michenerite (PdBiTe) by r2SCAN+rVV10 → electronic density of states near the Fermi level (within about 0.4 eV) 0.425 states/eV per atom
Sn3GeSi10 (Cm), neutral Si vacancy (V_{Si}) (site 6 of 10), 42-atom host supercell by DFT-HSE06 → electronic density of states near the Fermi level (within about 0.4 eV) 0.162 states/eV per atom